Within DD-RSH-CAM, Ni_i in germanium (remark: this charge state isn't settled) is found to have a distance from the Ni atom to its nearest neighbour, Ge (charge +1) of 2.42 Å.